Computed values

r2SCAN on HSE06 geometries predicts that Ba on Hf's site next to Zr on Hf's site in monoclinic HfO2 (space group P21/c) (charge -1, spin 1/2, about C1 symmetry, nucleus: Hf with 7 O at 1.98 to 2.31 Å, 2.29 Å from the atom with the most spin) (remark: this charge is never the stable one) has a site spin magnetisation (Voronoi-cell integration) of -0.011 electrons.

DFT-HSE06 predicts that Ag on Ga's site in wurtzite GaN (space group P63mc) (charge -1, spin 1/2, about C3v symmetry, nucleus: Ag with 4 N at 2.14 to 2.20 Å, part of the defect, 2.14 Å from the atom with the most spin) has a site spin magnetisation (Voronoi-cell integration) of 0.323 electrons, a spin-up minus spin-down s occupation in the atom's PAW sphere of -0.005 electrons, a p-projected spin magnetization within the atom's PAW sphere of 0.012 electrons, a Nd↑ − Nd↓ in the atom's PAW sphere of 0.291 electrons and a f-electron spin density integrated over the atomic PAW sphere of 0.001 electrons.